DFT results

Compound; Symmetry; System; Functional; Remark; Result
NiAs-type NiBi; -; -; r2SCAN; -; "resistivity at room temperature with current parallel to a 9.3 uOhm cm; resistivity parallel to c at room temperature 13 uOhm cm"
LaAuOSe; Cmme; at 300 K; r2SCAN; -; "lattice contribution to the thermal conductivity along a within one grain of size 100 nm 2.7 W/m-K; b-axis κph within one 100 nm crystallite 3.4 W/m-K; lattice contribution to the thermal conductivity along c within one grain of size 100 nm 0.69 W/m-K"
rock-salt YN; Fm-3m; at 600 K; r2SCAN; -; "lattice thermal conductivity κL 9.6 W/m-K; isotope-pure lattice thermal conductivity (LTC) 9.6 W/m-K; lattice thermal conductivity of a polycrystal with 100 nm grains 6.9 W/m-K; phonon thermal diffusivity 3.6 mm²/s; ρc_v 2.69 MJ/(m³ K); heat-capacity-weighted phonon–phonon linewidth in per cent of frequency 4.1"
AgVAsO₆; C2/c; at 300 kelvin; r2SCAN; -; "ω at 50% κph accumulation (100 nm grains) 82 cm⁻¹; ω at 90% κph accumulation (100 nm grains) 205 cm⁻¹"
BaAl(BO₃)F₂; P6̄2c; at 600 kelvin; r2SCAN; -; "lattice thermal conductivity κL 1.7 W/m-K; isotope-pure lattice thermal conductivity (LTC) 1.8 W/m-K; lattice thermal conductivity of a polycrystal with 100 nm grains 1.6 W/m-K; phonon thermal diffusivity 0.58 mm²/s; ρc_v 3.00 MJ/(m³ K); heat-capacity-weighted phonon–phonon linewidth in per cent of frequency 5.4"
Ca₃Ce₂ZrN₆; C2/m; -; r2SCAN; -; "√⟨u_a²⟩ of Ca at 298 K 0.077 Å; rms displacement of Ca along the b axis at 298 K 0.077 Å; u_rms,∥c(Ca, 298 K) 0.071 Å; √⟨u_a²⟩ of Ce at 298 K 0.056 Å; rms displacement of Ce along the b axis at 298 K 0.057 Å; u_rms,∥c(Ce, 298 K) 0.065 Å"
Zn₂MoO₄(SeO₃); P2₁; at 300 kelvin; r2SCAN; -; "cubic-to-harmonic force ratio in percent at classical thermal displacements 15; 4ph percentage of the scattering rate of heat-carrying modes 23; off-diagonal contribution to lattice thermal conductivity in percent 32"
C₆H₈AgN₃O₂; P2₁; free holes; r2SCAN+SOC; -; "thermoelectric power (TEP) at room temperature with doping of 1e+18 per cubic centimetre 704 μV K⁻¹; thermoelectric power (TEP) at room temperature with doping of 1e+19 per cubic centimetre 505 μV K⁻¹; thermoelectric power (TEP) at room temperature with doping of 1e+20 per cubic centimetre 308 μV K⁻¹; thermoelectric power (TEP) at room temperature with doping of 1e+21 per cubic centimetre 116 μV K⁻¹"
cubic CsMnF₃; -; at 300 kelvin; r2SCAN+U; -; "median phonon mean free path for heat conduction 10 nm; median group velocity vg of the heat carriers 2.3 km/s; κ-weighted median phonon relaxation time 4.8 ps"
Zr₃ZnO; Cmcm; -; r2SCAN; -; "a-axis plasma energy 5.0 eV; plasma frequency along the b axis 1.9 eV; Drude plasma energy ħω_p in the c direction 2.7 eV"
BaPd; Cmcm; -; r2SCAN; -; "pressure derivative of the highest mode frequency 4.4 cm-1/GPa; mode gamma of the highest-energy phonon 1.30; lowest mode Grüneisen parameter γi, excluding modes below 50 cm-1 0.2; volumetric elastic modulus 33 GPa"
θ-TaN; -; -; r2SCAN; -; "u_rms,∥c(Ta, 298 K) 0.035 Å; √⟨u_⊥c²⟩ of Ta at 298 K 0.038 Å; u_rms,∥c(N, 298 K) 0.053 Å; √⟨u_⊥c²⟩ of N at 298 K 0.054 Å"
Ag₂Cu₂TiS₄; I4̄2m; -; r2SCAN+SOC; -; thermoelectric power of the undoped crystal at 900 K with density-of-states scattering 494 μV K⁻¹
SnO; Pca2₁; electrons as charge carriers; r2SCAN+SOC; -; "thermoelectric power (TEP) at 600 K with doping of 1e+18 per cubic centimetre -619 μV K⁻¹; thermoelectric power (TEP) at 600 K with doping of 1e+19 per cubic centimetre -422 μV K⁻¹; thermoelectric power (TEP) at 600 K with doping of 1e+20 per cubic centimetre -237 μV K⁻¹; thermoelectric power (TEP) at 600 K with doping of 1e+21 per cubic centimetre -100 μV K⁻¹"
TaMnCoAl; F4̄3m; -; r2SCAN; -; "ε_inf 31.5; ε_ionic 22.6; real part of the refractive index 5.61; birefringence magnitude 0.000; sub-bandgap reflectance 0.486; high-frequency polarizability α∞ 11.1 Å³ per formula unit"
Na₃AuO₂; P4₂/mnm; -; r2SCAN; -; "frequency ω of the strongest infrared-active mode 549 cm⁻¹; IR intensity of the most intense mode 791 km/mol; total IR intensity 1647 km/mol; highest longitudinal-optic (LO) polar mode frequency 619 cm⁻¹"
TlErS₂; R3̄m; at 300 kelvin; r2SCAN+rVV10; -; "cubic-to-harmonic force ratio in percent at classical thermal displacements 20; 4ph percentage of the scattering rate of heat-carrying modes 23; off-diagonal contribution to lattice thermal conductivity in percent 5"
Ga3VO7; R3m; at 300 K; r2SCAN; -; "ω at 50% κph accumulation (100 nm grains) 84 cm⁻¹; ω at 90% κph accumulation (100 nm grains) 258 cm⁻¹"
Ag₂CdSiTe₄; I4̄2m; -; r2SCAN+rVV10; -; "vibrational Helmholtz free energy at 50 K 21 meV per atom; vibrational Helmholtz free energy at 100 K 13 meV per atom; vibrational Helmholtz free energy at 200 K -18 meV per atom; vibrational Helmholtz free energy at 298 K -59 meV per atom; vibrational Helmholtz free energy at 600 K -230 meV per atom; vibrational Helmholtz free energy at 1000 K -516 meV per atom"
CsMn(CN)3; Fm-3m; -; r2SCAN+U; without LO-TO splitting; highest phonon wavenumber at q = 0 (without LO–TO splitting) 2150 cm⁻¹
ZnBeS2; Pmn21; -; r2SCAN; -; "√⟨u_a²⟩ of Zn at 298 K 0.095 Å; rms displacement of Zn along the b axis at 298 K 0.092 Å; u_rms,∥c(Zn, 298 K) 0.094 Å; √⟨u_a²⟩ of Be at 298 K 0.093 Å; rms displacement of Be along the b axis at 298 K 0.090 Å; u_rms,∥c(Be, 298 K) 0.091 Å"
MnCr₂O₈; P3̄; at 300 kelvin; r2SCAN+U+rVV10; -; "median phonon group velocity (heat-carrying modes, minimum-κ direction) 1.5 km/s; median lifetime of heat-carrying phonons along the direction of lowest thermal conductivity 18 ps"
Sc₂O₂S; P6₃/mmc; -; r2SCAN; -; highest longitudinal-optic (LO) polar mode frequency 620 cm⁻¹
Y₃AsO₇; Cmcm; electrons as charge carriers; r2SCAN+SOC; -; "maximum PF/τ at room temperature 3.4 ×10¹⁰ W/(m K² s); maximum PF/τ at 600 K 9.3 ×10¹⁰ W/(m K² s); maximum PF/τ at 900 K 17 ×10¹⁰ W/(m K² s)"